formula; space group; theory; reflectance (450 nm) [%]; reflectance (550 nm) [%]; reflectance (633 nm) [%]; reflectance (650 nm) [%]
Ba₂Au₃AlSn₄; P4̄m2; DFT-r2SCAN; 52; 54; 53; 53